When diffusion of the pair of substitutional P and a vacancy on Ti sites along the (113) twin boundary in C54 TiSi2 (with a the shortest axis and c the longest) is calculated with RPBE (remark: not checked against measurements; a path might leave an antisite behind; may depend on the cell's width; the defect's lowest form includes an antisite, and might come apart; a lower path may exist), the minimum migration barrier over directions, relative to the bulk value is 1.33 eV and the migration barrier in the easiest direction minus the bulk's, plus the segregation energy is -2.76 eV.
When diffusion of the Si self-interstitial along the Σ5 (310)[001] symmetric tilt grain boundary in fluorite CoSi2 is calculated with RPBE (remark: not checked against measurements; the defect's lowest form includes an antisite, and might come apart; a path might leave an antisite behind; may depend on the cell's width), the minimum migration barrier over directions, relative to the bulk value is -1.40 eV and the migration barrier in the easiest direction minus the bulk's, plus the segregation energy is -2.45 eV.